Simulation summary

| crystal | system | theory | remark | Ga 1s XPS binding energy shift (initial-state approximation) referenced to the mean of all Ga sites in the defect-free film [eV] | initial-state Ga 1s core-level binding energy shift relative to the same atom in the defect-free structure [eV] |
|---|---|---|---|---|---|
| Ga2O3 with an amorphous structure | Ga atom (bonded to 5 O; 3.13 Å from the defect) at an O vacancy (charge +2; the missing O was bonded to 3 Ga; nearest metals Ga at 1.9 Å, Ga at 1.9 Å, Ga at 2.0 Å, Ga at 3.1 Å and Ga at 3.2 Å) | r2SCAN meta-GGA | not checked against measurements; a learned potential made the glass; without the cell's charged background, about 0.2 eV higher per unit of positive charge; with the core hole its sign may differ | -0.27 | 0.11 |
| amorphous In-Ga-Zn oxide (In:Ga:Zn = 2:3:1) | Ga atom (bonded to 5 O; 3.95 Å from the defect) (the higher in shift of 2 such) at an O vacancy holding one H (charge +1; as H on metal; the missing O was bonded to 1 In, 1 Ga and 1 Zn; nearest metals In at 1.7 Å, Zn at 2.1 Å, Ga at 2.4 Å, In at 3.2 Å and In at 3.4 Å) | r2SCAN meta-GGA | not checked against measurements; a learned potential made the glass; includes a lasting rearrangement of the glass; without the cell's charged background, about 0.2 eV higher per unit of positive charge; with the core hole its sign may differ | 0.08 | -0.20 |
| amorphous Ga-Zn oxide (Ga:Zn = 5:1) | Ga atom (bonded to 5 O; 3.61 Å from the defect) at interstitial H (charge +1; as a hydroxyl; nearest metals Ga at 2.4 Å, Ga at 2.4 Å, Ga at 2.8 Å, Ga at 3.0 Å and Ga at 3.1 Å) | r2SCAN meta-GGA | not checked against measurements; a learned potential made the glass; without the cell's charged background, about 0.2 eV higher per unit of positive charge; with the core hole its sign may differ | 0.04 | 0.00 |
| indium gallium oxide (amorphous, 1 In per 5 Ga) | Ga atom (bonded to 4 O; 2.68 Å from the defect) at an O vacancy holding one H (charge -1; as H on metal; the missing O was bonded to 1 In and 2 Ga; nearest metals Ga at 1.4 Å, Ga at 1.6 Å, In at 2.4 Å, Ga at 2.9 Å and Ga at 3.4 Å) | r2SCAN meta-GGA | not checked against measurements; a learned potential made the glass; metals trap two of the electrons, and in HSE06 such forms are almost never as stable as charge +1; without the cell's charged background, about 0.2 eV higher per unit of positive charge; with the core hole its sign may differ | -0.37 | -0.15 |
| amorphous In-Ga oxide (In:Ga = 1:2) | Ga atom (bonded to 5 O; 2.64 Å from the defect) at interstitial H (charge +1; as a hydroxyl; nearest metals Ga at 2.6 Å, Ga at 2.6 Å, Ga at 2.7 Å, Ga at 3.1 Å and In at 3.3 Å) | r2SCAN meta-GGA | not checked against measurements; a learned potential made the glass; includes a lasting rearrangement of the glass; without the cell's charged background, about 0.2 eV higher per unit of positive charge; with the core hole its sign may differ | 0.17 | 0.07 |
| gallium zinc oxide (amorphous, 1 Ga per 1 Zn) | Ga atom (with a share of the trapped electrons; neighbours O at 1.87, 1.92 and 1.93 Å; nearest metal Ga at 2.64 Å; 1.58 Å from the defect) at an O vacancy (charge 0; the missing O was bonded to 3 Ga; nearest metals Ga at 1.6 Å, Ga at 1.7 Å, Ga at 2.4 Å, Zn at 3.0 Å and Zn at 3.4 Å) | r2SCAN meta-GGA | not checked against measurements; a learned potential made the glass; with the core hole its sign may differ | 0.31 | 0.13 |
| gallium zinc oxide (amorphous, 1 Ga per 5 Zn) | Ga atom (bonded to 4 O; 3.21 Å from the defect) at an O vacancy holding one H (charge +1; as H on metal; the missing O was bonded to 1 Ga and 3 Zn; nearest metals Ga at 1.8 Å, Zn at 2.1 Å, Zn at 2.6 Å, Zn at 2.8 Å and Ga at 3.2 Å) | r2SCAN meta-GGA | not checked against measurements; a learned potential made the glass; without the cell's charged background, about 0.2 eV higher per unit of positive charge; with the core hole its sign may differ | -0.08 | -0.08 |
| indium gallium oxide (amorphous, 1 In per 1 Ga) | Ga atom (bonded to 4 O; 3.35 Å from the defect) at an O vacancy holding one H (charge -1; as H on metal; the missing O was bonded to 3 In and 1 Ga; nearest metals Ga at 1.5 Å, In at 2.4 Å, In at 2.4 Å, In at 2.5 Å and Ga at 3.6 Å) | r2SCAN meta-GGA | not checked against measurements; a learned potential made the glass; it may ionize in a larger cell; metals trap two of the electrons, and in HSE06 such forms are almost never as stable as charge +1; without the cell's charged background, about 0.2 eV higher per unit of positive charge; with the core hole its sign may differ | -0.01 | -0.15 |